Simulation summary

Formula, Symmetry, Case, Functional, Remark, Quadrupole coupling eQVzz/h of ⁶¹Ni [MHz]
rutile germanium oxide, P4_2/mnm, "Ni_Ge, charge -1, spin 1/2, about D2h symmetry, nucleus: Ni with 6 O at 1.88 to 2.00 Å, part of the defect and with the most spin", r²SCAN on HSE06 geometries, not checked against measurements, -51.6
hexagonal La2O3, P-3m1, "Ni on La's site, charge +1, spin 2, about Cs symmetry, nucleus: Ni with 4 O at 1.86 to 1.93 Å, part of the defect and with the most spin", DD-PBE0 on HSE06 geometries, "not checked against measurements; a lower, rearranged state exists", -37.5